- Cs2PbCl6 (cesium hexachloroplumbate(IV)) (P-3m1): r2SCAN electron effective mass 0.73 m₀
- cesium rubidium magnesium chloride CsRb2MgCl5 (Immm): r2SCAN electron effective mass 0.45 m₀
- rubidium sodium rhodium iodide Rb2NaRhI6 (P-3m1): LDA (remark: doubtful) electron effective mass 0.62 m₀
- In2IClBr4 (P1): MS0 (remark: doubtful) electron effective mass 0.50 m₀
- VLa2AsO8 (I-4m2): PBEsol electron effective mass 2.37 m₀
- scandium indium lead bromide ScInPbBr6 (P312): PBEsol electron effective mass 2.88 m₀
- francium lithium sulfide FrLi3S2 (P-3m1): PBEsol electron effective mass 0.38 m₀
- AsSeBr (P3m1): r2SCAN+D3(BJ) electron effective mass 0.44 m₀